Computed values

| Crystal | Symmetry | Method | Result |
|---|---|---|---|
| MoGeO2 | C2/m | r2SCAN+rVV10 | Hill-averaged shear modulus G_H 80.35 GPa; E_VRH 206.4 GPa; max. Γ phonon freq. (computed cell) 588.8 cm^-1; Hill-averaged Poisson ratio 0.284; v_L (polycrystal) 6.090 km s⁻¹; v_t (polycrystal) 3.343 km s⁻¹ |
| wolframite-type ScNbO4 | P2/c | PET-OMAD-S (machine-learned potential) | Hill-averaged shear modulus G_H 60.74 GPa; E_VRH 162.4 GPa; Hill-averaged Poisson ratio 0.337; v_L (polycrystal) 7.129 km s⁻¹; v_t (polycrystal) 3.538 km s⁻¹; θ_D from elastic constants 523.5 K |